Computed values

crystal & symmetry & method & calculated energy gap of a single layer in vacuum [eV] \\
\hline
LiCu2TaTe4 & I-42m & r2SCAN+rVV10 & 1.42 \\